According to optB88-vdW//rev-vdW-DF2, N2H4* → 2 NH2* on F-precovered Rh(111) (11.9 F/nm²) (surface cell area 1.01 nm²) (remark: not checked against measurements; the layer rearranges into a higher form than its reference, and a lower one may exist) has a surface reaction energy ΔE, each adsorbate in its own cell of 0.75 eV. According to PW6B95-D3(BJ)//ωB97X-D3(BJ), the reactant complex of the gas-phase oxidative addition Pt(CH3)2(CO) + CH3OH → PtH(CH3O)(CH3)2(CO) (singlet) (remark: not checked against measurements) has an enthalpy relative to the separated reactants at 298 K of -63.1 kJ/mol. At the ωB97X-D3(BJ) level, BHCl2 + AlH3 → BH2Cl + AlH2Cl (gas-phase ligand exchange) shows a first reactant's reacting B–Cl bond length of 1.74 Å, a Mayer bond order of the reacting B-Cl bond in the first reactant of 1.32, a Hirshfeld stockholder charge of the first reactant's boron atom of 0.16 e, a R_Al–H (reacting bond in reactant 2) of 1.59 Å, a Mayer bond order of the reacting Al-H bond in the second reactant of 0.95 and a Hirshfeld charge of the aluminum atom in the second reactant of 0.49 e. According to r²SCAN with half a core hole, an O atom (neighbours Ga at 1.85 Å (which has 4 O), Ga at 1.88 Å (4 O), In at 2.20 Å (6 O)) in low-density a-InGaZnO4 (ρ = 4.75 g/cm³) (quenched structure 6, no defects, broadening of 1 eV, energy axis shifted so the ZnO peak matches experiment) (remark: such values missed their lab check; a learned potential made the glass) has an E_onset (O K-edge, σ = 0.25 Mb) of 532.40 eV, a center of gravity of the O K-edge absorption from 528 to 548 eV of 538.90 eV, an O K-edge XANES peak energy (peak 1 of 2) of 536.0 eV and an energy of the 2nd of 2 peaks in the O K-edge XANES of 539.5 eV. At the r²SCAN+rVV10 level, a surface Ni atom (bonded to 4 Si, and to I and Hf of the adsorbate; 0.2 Å above the adsorbate-free surface's top heavy atom) beside reacted HfI4 (split into HfI2 (on Ni and Si), I (on Ni) and I (on Si)) on clean NiSi(010) surface (indexed in Pnma with b as the shortest axis) (adsorption density 0.89 nm⁻²) (remark: the thin slab distorts; the surface is metastable, as it has a lower form; other products may be lower) shows a smallest bonded Ni–Si distance of 2.28 Å, a longest Ni-Si bond distance of 2.38 Å, an interatomic distance of the Ni-I bond (substrate to adsorbate) of 2.69 Å and an interatomic distance of the Ni-Hf bond (substrate to adsorbate) of 2.81 Å. At the r²SCAN+rVV10 level, the etch step (*N)2SiF2 + HF(g) → (*N)SiF3 + *NH (HF breaking the Si-N back bond; once the site has reacted with 1 HF; the site also has a dative bond to *NH2) on β-Si3N4(0001) with 6.0 NH2 and 6.0 NH per nm² (1.50 nm² cell) (remark: this method missed its lab check on barriers; a higher saddle may lie on the way) shows an Ea from the adsorbed state of 1.11 eV, an energy of the transition state relative to the isolated reactants of 0.22 eV and a barrier height for the reverse reaction of 1.25 eV. At the HSE06 hybrid DFT level, a hydrogen interstitial defect paired with a titanium-for-magnesium substitution (H_i–Ti_Mg) in MgO (charge -1, spin 1, about C3v symmetry, nucleus: O with 5 Mg at 1.95 to 2.25 Å, 1 H at 2.10 Å and 1 Ti at 2.24 Å, 2.24 Å from the atom with the most spin, mean of 3 alike) shows a ¹⁷O Fermi contact term of 1.10 MHz, an A_dip(¹⁷O) (A∥ = A_iso + 2A_dip) of 1.69 MHz, a quadrupolar coupling constant χ of oxygen-17 of 1.30 MHz, a η of 0.29, a Voronoi atomic spin population ρ of 0.041 electrons and an integrated p spin density inside the atomic PAW sphere of 0.012 electrons. According to ωB97M-V//r²SCAN+rVV10, the reaction Hf* + 4 F* + Sn(acac)2(g) → Hf vacancy + HfF3(acac)(g) + SnF(acac)(g) at a top Hf atom (originally bonded to 6 F) on HfF4(-111) (1.78 nm² cell) (remark: r2SCAN+rVV10 missed its lab check on which materials etch) has a ΔE_rxn per atom removed (overall reaction) of 2.42 eV.